Simulation summary

* Au(001) on SnO2(101) (rutile structure): r²SCAN+rVV10 interfacial spacing d 1.94 Å
* interface between rhodium(001) and brookite-structured titanium dioxide (110): r²SCAN+rVV10 interfacial spacing d 1.70 Å